compound  space group  case  functional  remark  result  experimental value
Sr2TiNbO6  P4/mmm, no. 123  -  SCAN  -  electronic DOS in a window of about ±0.2 eV centered on the Fermi energy 0.214 states/eV per atom  -
RuRhCo2  Cm, no. 8  -  PBEsol  -  electronic DOS in a window of about ±0.2 eV centered on the Fermi energy 1.300 states/eV per atom; avg. Fermi velocity vF 2.717 10⁵ m/s; spin polarization near EF 1.25 %; highest spin moment of any atom 1.416 μB  -
hexagonal FeTe  P63/mmc, no. 194  -  PBE  -  electronic DOS in a window of about ±0.2 eV centered on the Fermi energy 1.001 states/eV per atom; avg. Fermi velocity vF 2.686 10⁵ m/s; spin polarization near EF -34.32 %; highest spin moment of any atom 1.929 μB  FeTe (P4/nmm): ordered moment 2 μB (for Fe)
Sn2GeSi  R3m, no. 160  -3% uniaxial strain along [0001]  PBE  -  electronic DOS in a window of about ±0.2 eV centered on the Fermi energy 0.169 states/eV per atom  -
ZrSSe  P-6m2, no. 187  on the lattice of MoSSe  PBE+D3(BJ)  -  electronic DOS in a window of about ±0.2 eV centered on the Fermi energy 0.571 states/eV per atom  -
LiRuZn2  Fm-3m, no. 225  on the lattice of ScRuZn2  r2SCAN  doubtful  electronic DOS in a window of about ±0.2 eV centered on the Fermi energy 0.526 states/eV per atom  -
SiC  P-6m2, no. 187  -  PBEsol  -  electronic DOS in a window of about ±0.2 eV centered on the Fermi energy 0.285 states/eV per atom; avg. Fermi velocity vF 10.83 10⁵ m/s  -
Mn2GaAl2Ge  P4mm, no. 99  -1.6% biaxial strain in the (001) plane  LDA  -  electronic DOS in a window of about ±0.2 eV centered on the Fermi energy 0.327 states/eV per atom; spin polarization near EF -0.81 %; highest spin moment of any atom 2.229 μB  -
La3Ag3Si2Ge  P-6, no. 174  -0.5% biaxial strain in the (0001) plane  PBE  doubtful  electronic DOS in a window of about ±0.2 eV centered on the Fermi energy 0.172 states/eV per atom  -
rock-salt TiN  -  +2% biaxial strain in the (110) plane  RPBE  -  electronic DOS in a window of about ±0.2 eV centered on the Fermi energy 0.461 states/eV per atom; avg. Fermi velocity vF 6.516 10⁵ m/s; total energy per atom referenced to zero strain 12.39 meV atom⁻¹; average in-plane stress (σxx + σyy)/2 (tensile > 0) 10.17 GPa  -
B2 NiZn  -  -  PBE+rVV10L  -  electronic DOS in a window of about ±0.2 eV centered on the Fermi energy 0.594 states/eV per atom; avg. Fermi velocity vF 4.449 10⁵ m/s  -
Ag2CuSn  Pmm2, no. 25  -  r2SCAN+rVV10  -  electronic DOS in a window of about ±0.2 eV centered on the Fermi energy 0.255 states/eV per atom  -
MoReS3Se  P3m1, no. 156  -0.5% biaxial strain in the (0001) plane  PBE  -  electronic DOS in a window of about ±0.2 eV centered on the Fermi energy 0.387 states/eV per atom  -
WSiC2  R3m  +1.5% uniaxial strain along [0001]  PBE+SOC  -  electronic DOS in a window of about ±0.2 eV centered on the Fermi energy 0.377 states/eV per atom; avg. Fermi velocity vF 3.379 10⁵ m/s  -
CoFe  P4/mmm, no. 123  on the lattice of CoPt  AM05  -  electronic DOS in a window of about ±0.2 eV centered on the Fermi energy 1.288 states/eV per atom; avg. Fermi velocity vF 2.918 10⁵ m/s; spin polarization near EF -75.30 %; highest spin moment of any atom 2.741 μB  unstrained CoFe (CuZn type, Pm-3m): ordered moment 3 μB (for Fe, ordered state)
LaBiFe2O6  R3, no. 146  +1.6% biaxial strain in the (0001) plane, other dimensions held  PBEsol  -  electronic DOS in a window of about ±0.2 eV centered on the Fermi energy 0.456 states/eV per atom; spin polarization near EF -99.69 %; highest spin moment of any atom 3.302 μB  -